Computed values

Compound & System & Theory & Remark & Result \\
\hline
bare (100) face of TiN & reaction MoCl5 → MoCl4* + Cl* at a full inhibitor layer of trichloro(propyl)silane (bound by Si(nPr)Cl3 → SiC3H7Cl2* + Cl*; 1.7 per nm²), less one molecule per cell,, 1.78 nm² periodic slab model & r2SCAN+rVV10 & an unconfirmed saddle; its electronic state is in doubt & reacting Mo-Cl distance at the transition state 3.55 Å; reacting Cl-Ti distance at the transition state 2.87 Å \\
reaction Al(iPr-amd)* → Al* + iPr-amd* on Co(0001) & iPr-amd: N,N'-diisopropylacetamidinate & rev-vdW-DF2 & DFT didn't follow the whole path & Al-N distance in the transition state (breaking bond) 2.83 Å; magnitude of the transition state's imaginary frequency (rigid slab) 78 cm-1; net Bader charge on the adsorbate in the transition state 0.35 e; zero-point correction to the forward barrier -0.06 eV \\